DFT results

MgZn7Ge4O16 in P2/m by r2SCAN => volume 10 Å³ per atom
Mn6AlSi(113) surface in P4/mmm by r2SCAN => surface energy 2.0 J/m²